Calculated properties

formula  symmetry  functional  small-sphere absorption in water over the 400–700 nm range [μm²/μm³]  small-sphere absorption in water over the 700–1350 nm range [μm²/μm³]
Ti3O  P-31c  DFT (r2SCAN)  13  3.9